| crystal | symmetry | method | result |
|---|---|---|---|
| Na2Si2O5 | Pbcn | HSE06 | theoretical smallest direct gap 6.45 eV; theoretical electronic band gap Eg with SOC included 6.32 eV |
| SmB2C2 | P4/mbm | r2SCAN | 400–700 nm absorption cross section per volume of a sphere in water in the small-particle limit 22 μm²/μm³; 700–1350 nm absorption cross section per volume of a sphere in water in the small-particle limit 17 μm²/μm³ |